Calculated properties

We ran r2SCAN meta-GGA on Ni<sub>2</sub>Y<sub>5</sub>As [I4/mcm, No. 140] and found that its occupation n_4d per Y atom is 2.1, its Y 4d-band center vs. E<sub>F</sub> (occupied states) is -1.78 eV, its occupation n_3d per Ni atom is 8.8, its Ni 3d-band center vs. E<sub>F</sub> (occupied states) is -1.97 eV, its occupation n_4s per As atom is 1.6 and its As 4s-band center vs. E<sub>F</sub> (occupied states) is -11.16 eV.